Simulation summary

Crystal  Space group  Functional  ΔHf [eV/atom]
Sc₁₂Pt₆Bi  Im3̄, #204  DFT (r2SCAN)  -0.9